Simulation summary

Crystal; Symmetry; Method; Remark; Result
ZrPd2Si2; Cmc21; r²SCAN; -; "mean Bader charge on zirconium atoms 1.64 e; mean Bader charge on palladium atoms -0.87 e; mean Bader charge on silicon atoms 0.05 e"
NbTiSi₂P₂; P4mm; r²SCAN; -; "Ti 3d contribution to N(E_F) in states per eV per Ti atom 0.53; Nb 4d contribution to N(E_F) in states per eV per Nb atom 0.44; Si 3p contribution to N(E_F) in states per eV per Si atom 0.10; P 3p contribution to N(E_F) in states per eV per P atom 0.15"
Sc3Co2Al; P4/mmm; r²SCAN; metallic, and in good metals electrons carry most of the heat; "B/G 1.43; compressional wave velocity 6.23 km s⁻¹; speed of sound (transverse waves) 3.74 km s⁻¹; average acoustic velocity 4.14 km s⁻¹; θ_D 480 K; κ_ph,min 1.2 W m-1 K-1"
V₄P₂N; Pbam; r²SCAN; -; "modulus of elasticity in shear 120 GPa; elastic modulus (E) 301 GPa; transverse contraction ratio 0.25; density 5.63 g/cm^3; B 192 GPa; universal anisotropic index 0.69"